Calculations on trigonal Ag₂CuIn in P3m1 with GGA-PBE yield a density of states within about 0.2 eV of the Fermi level of 0.273 states/eV per atom and a mean Fermi velocity of 10.74 10⁵ m/s.